At the AFQMC on cohesion (with the RPA's size correction) level, BaCd2(AsO4)2 [R-3] shows an E_coh (AFQMC) of 4.31 eV/atom and a relative correlation contribution to the cohesive energy of 47 %. According to AFQMC on cohesion (with the RPA's size correction), Be4P2S [No. 119] has an E_coh (AFQMC) of 4.06 eV/atom and a relative correlation contribution to the cohesive energy of 34 %. When Si3N4 (α, P31c) is measured, the cohesive energy is 3993.2 kJ/mol. At the AFQMC on cohesion (with the RPA's size correction) level, cubic Si3N4 shows an E_coh (AFQMC) of 5.97 eV/atom and a relative correlation contribution to the cohesive energy of 41 %. At the AFQMC on cohesion (with the RPA's size correction) level, K4CdAsP [R3m] shows an E_coh (AFQMC) of 2.02 eV/atom and a relative correlation contribution to the cohesive energy of 53 %. At the AFQMC on cohesion (with the RPA's size correction) level, Ag3HSe2O8 [No. 2] shows an E_coh (AFQMC) of 3.33 eV/atom and a relative correlation contribution to the cohesive energy of 60 %. Measurements on BeO (P63mc) find a cohesive energy of 282.8 kcal/mol. At the AFQMC on cohesion (with the RPA's size correction) level, BeO [No. 225] shows an E_coh (AFQMC) of 5.66 eV/atom and a relative correlation contribution to the cohesive energy of 28 %. At the AFQMC on cohesion (with the RPA's size correction) level, AuGaSe2 [C2] shows an E_coh (AFQMC) of 3.29 eV/atom and a relative correlation contribution to the cohesive energy of 49 %. Experimentally, Al2O3 (R-3c) has a cohesive energy of 6.342 eV per atom (hexagonal, 0 K). According to AFQMC on cohesion (with the RPA's size correction), alpha-Al2O3 [R-3c] has an E_coh (AFQMC) of 6.47 eV/atom and a relative correlation contribution to the cohesive energy of 30 %. According to AFQMC on cohesion (with the RPA's size correction), CaCd2Cl6 [P-31m] has an E_coh (AFQMC) of 3.18 eV/atom and a relative correlation contribution to the cohesive energy of 26 %. Experimentally, B2O3 (P3121) has a cohesive energy of 6.4718 eV per atom (hexagonal, 0 K). At the AFQMC on cohesion (with the RPA's size correction) level, α-B2O3 shows an E_coh (AFQMC) of 6.63 eV/atom and a relative correlation contribution to the cohesive energy of 26 %. At the AFQMC on cohesion (with the RPA's size correction) level, LiAt [No. 225] shows an E_coh (AFQMC) of 2.78 eV/atom and a relative correlation contribution to the cohesive energy of 35 %. At the AFQMC on cohesion (with the RPA's size correction) level, Mg2SiSe4 [No. 82] shows an E_coh (AFQMC) of 3.67 eV/atom and a relative correlation contribution to the cohesive energy of 37 %. According to AFQMC on cohesion (with the RPA's size correction), Na2BeS2 [No. 72] has an E_coh (AFQMC) of 3.68 eV/atom and a relative correlation contribution to the cohesive energy of 30 %. According to AFQMC on cohesion (with the RPA's size correction), LiAlTiO4 [No. 74] has an E_coh (AFQMC) of 6.07 eV/atom and a relative correlation contribution to the cohesive energy of 36 %. At the AFQMC on cohesion (with the RPA's size correction) level, K2ScIO6 [Fm-3m] shows an E_coh (AFQMC) of 4.22 eV/atom and a relative correlation contribution to the cohesive energy of 51 %. According to AFQMC on cohesion (with the RPA's size correction), Cd2AuGaS4 [I-42m] has an E_coh (AFQMC) of 3.23 eV/atom and a relative correlation contribution to the cohesive energy of 43 %.